First-principles data

Experiment gives KIO3 (P1) a refractive index of 1.8343 (at 589 nm, greatest principal value). When potassium iodate (KIO3) [Pmn21] is calculated with PBEsol, the one-third of the trace of the high-frequency dielectric tensor is 4.129 and the long-wavelength refractive index n_∞ averaged over polarisation directions is 2.032.
When In6AlSb7 [I-4m2] is calculated with r2SCAN, the volume is 34.3 Å³/atom.
When LaZnHfAs3 [P21/m] is calculated with LDA, the calculated energy band gap is 0.00 eV.
When antimony (Sb) [C2/m] is calculated with LDA, the highest zone-center phonon frequency of the computed cell is 135.2 cm-1.
When ordered Sr2Zn0.5Cd0.5PAs [Pm] is calculated with rSCAN, the calculated energy band gap is 0.73 eV.
We ran PBEsol on ordered Ba0.5Ca0.5SbN [P-4m2] and found that its unscreened plasma energy averaged over polarisation directions is 3.693 eV, its ħω_p,ab is 4.372 eV, its directionally averaged resistivity–mean free path product is 20.15 10⁻¹⁶ Ω m² and its bulk resistivity × MFP, basal plane is 14.64 10⁻¹⁶ Ω m².
We ran PBEsol on LiNaMoO4 [I-4] and found that its volume is 16.1 Å³/atom.
Experiment gives ScCuO2 (phase not stated) an optical gap of 3.3 eV. We ran revTPSS on ScCuO2 [C2/m] and found that its calculated energy band gap is 2.28 eV.
We ran MS2 on PbCdSnS3 [P3m1] and found that its volume is 23.5 Å³/atom.
When TiVC [P4/nmm] is calculated with PBEsol, the DOS near E_F (about ±0.2 eV) is 0.772 states/eV per atom, the G_H is 123.9 GPa, the Hill-averaged Young's modulus is 313.1 GPa, the C11 is 369.9 GPa, the C12 is 181.4 GPa and the C13 is 129.5 GPa.
We ran MS0 on CaZn2GaAl [I-4m2] and found that its DOS near E_F (about ±0.2 eV) is 0.325 states/eV per atom.
We ran PBEsol on AgAl2S3I [Cm] and found that its volume is 23.7 Å³/atom.
We ran HISS on HgCd4Se2Te3 [R3m] and found that its effective mass of electrons is 0.10 m0.
We ran MACE-MPA-0 (machine-learned potential) on LiYAuGa [F-43m] and found that its bulk elastic modulus is 83 GPa.
We ran PBEsol on BaZnOTe [P63mc] and found that its volume is 25.0 Å³/atom.
We ran HSE06 on Ba3SrZn2Bi2Sb2 [Pm] and found that its E_form is -0.92 eV atom⁻¹.